Within r2SCAN+rVV10, Sr3RhPt2 [P63/mcm] is found to have an E_f of -0.61 eV/atom.